DFT results

At the r2SCAN+rVV10 level, the band of the O-H stretch of hydrogen-bonded OH bonded to Ga and In (one mode per cell) at the reacting site before the step O-H* + AlMe3 → O-AlMe2* + CH4 on amorphous InGaZnO4 with 6.9 OH per nm² (1.2 nm² cell) (remark: such values missed their lab check in r2SCAN+rVV10; one small patch, and a learned potential made the glass) shows an ω$_{harm}$ of 3369 cm⁻¹ and a harmonic frequency ω of the deuterated analog (D for H) of 2458 cm⁻¹.

At the PBEsol level, the band of the N-H stretch of hydrogen-bonded NH2 bonded to Al (one mode per cell) at the reacting site before the step N-H* + N-Hf(NH2)3* → (N)2Hf(NH2)2* + NH3 (earlier: HfCl4 binds at N-H and loses Cl as HCl, then NH3 replaces the grafted group's Cl with NH2, releasing HCl (three times)) on AlN(10-10), with one NH2 on each top Al and one H on each top N (0.9 nm² cell) (remark: another conformer than in r2SCAN+rVV10) shows an ω$_{harm}$ of 3296 cm⁻¹.

At the rev-vdW-DF2 level, the band of the antisymmetric C-H stretch of CH2 bonded to two C (one mode per cell) at the reacting site after the step N-H* + Ru(EtCp)(dmpd) → N-Ru(EtCp)* + Hdmpd (dmpd = 2,4-dimethylpentadienyl) on β-Si$_{3}$N$_{4}$(0001) with 6.0 NH$_{2}$/nm² and 6.0 NH/nm² (simulation cell of 1.5 nm²) (remark: such values missed their lab check in r2SCAN+rVV10; the product may have lower forms) shows an ω$_{harm}$ of 2941 cm⁻¹.

At the r2SCAN+rVV10 level, a gain peak (mostly the symmetric C-H stretch of CH3 bonded to C) in the infrared difference spectrum (after less before, reacting groups only, field normal to the surface, 20 cm-1 line width) of the step O-H* + SiMe3(NEt2) → O-SiMe2(NEt2)* + CH4 on amorphous SiO2 with 4.1 OH per nm² (1.5 nm² cell) (remark: such values missed their lab check in r2SCAN+rVV10; one small patch, and a learned potential made the glass; the product may have lower forms) shows an ω$_{harm}$ of 3025 cm⁻¹.

According to rev-vdW-DF2, the band of the antisymmetric C-H stretch of CH3 bonded to Si (6 modes per cell) at the reacting site after the step SiMe3(NMe2) → SiMe3* + NMe2* on bare Cu(100) (1.0 nm² cell) (remark: such values missed their lab check in r2SCAN+rVV10; the product may have lower forms) has an intensity-weighted mean harmonic frequency of 2974 cm⁻¹.

At the rev-vdW-DF2 level, the band of the C-C stretch of CH bonded to two C and Ru (mixed with the bend of CH bonded to two C and Ru; C-C stretch of CH2 bonded to two C; the highest in wavenumber of 3 such; one mode per cell) at the reacting site after the step Si-H* + Ru(EtCp)(dmpd) → Si-Ru(EtCp)* + Hdmpd (dmpd = 2,4-dimethylpentadienyl) on Si(100)-(2×1):H with one H bonded to each Si of every dimer (simulation cell of 1.2 nm²) (remark: the product may have lower forms) shows an ω$_{harm}$ of 1458 cm⁻¹.

According to r2SCAN+rVV10, the band of the rock of CH3 bonded to N (the 2nd highest in wavenumber of 3 such; one mode per cell) at the reacting site before the step NMe2* → MeN=CH2* + H* (earlier: NMe2 is adsorbed alone) on bare Ru(0001) surface (simulation cell of 1.0 nm²) (remark: such values missed their lab check in r2SCAN+rVV10) has an ω$_{harm}$ of 1112 cm⁻¹ and a harmonic frequency ω of the deuterated analog (D for H) of 910 cm⁻¹.

At the PBEsol level, Si on Ge's site next to Si on Ge's site in diamond-cubic Ge in Fd-3m (at the measured lattice, charge 0, D3d symmetry, local vibrational mode: the 2nd highest of 3, shared by the defect's Si and Si, 2-fold degenerate) shows an ω$_{harm}$ (64-site cell, 1 k-point) of 369 cm⁻¹.

At the rev-vdW-DF2 level, the band of the bend of OH bonded to two Hf (mixed with the antisymmetric Hf-O stretch of O bonded to two Hf; the 4th highest in wavenumber of 5 such; one mode per cell) at the reacting site before the step O-HfCl3* + H2O → O-HfCl2(OH)* + HCl (earlier: HfCl4 binds at O-H and loses Cl as HCl) on a-HfO$_{2}$ (6.7 OH/nm²) (simulation cell of 1.2 nm²) (remark: such values missed their lab check in r2SCAN+rVV10; one small patch, and a learned potential made the glass) shows an ω$_{harm}$ of 800 cm⁻¹.

At the r²SCAN level, P on In's site next to P on In's site in zinc-blende InP in F-43m (charge +2, Cs symmetry, local vibrational mode: the 4th highest of 12 found about its light atoms, shared by the defect's P and P) (remark: the defect has a further local mode, which wasn't calculated; further local modes may be missing; may depend on the cell's size and k-points) shows a harmonic vibrational wavenumber of 376 cm⁻¹.

At the rev-vdW-DF2 level, the band of the bend of OH bonded to two Zr (the higher in wavenumber of 2 such; 3 modes per cell) at the reacting site after the step O-H* + SiMe3(NMe2) → O-SiMe3* + HNMe2 on hydroxylated monoclinic ZrO$_{2}$(001) (bridging OH density 7.5 nm⁻²) (simulation cell of 1.1 nm²) (remark: such values missed their lab check in r2SCAN+rVV10; the product may have lower forms) shows an intensity-weighted mean harmonic frequency of 1077 cm⁻¹.

According to rev-vdW-DF2, the band of the rock of CH3 bonded to N (the 3rd highest in wavenumber of 3 such; one mode per cell) at the reacting site after the step SiMe3(NMe2) → SiMe3* + NMe2* on bare Rh(111) surface (simulation cell of 1.0 nm²) (remark: such values missed their lab check in r2SCAN+rVV10; the product may have lower forms) has an ω$_{harm}$ of 1033 cm⁻¹.